- (benzene)(1,3-cyclohexadiene)ruthenium adsorbed on bare Ru(0001), molecularly adsorbed at 0.99 per nm²: vdW-DF2 (remark: partly dissociated, with a bond stretched by over 18%; at best metastable, as a reacted form is lower in r2SCAN+rVV10) shortest bond from adsorbate Ru to surface Ru 2.40 Å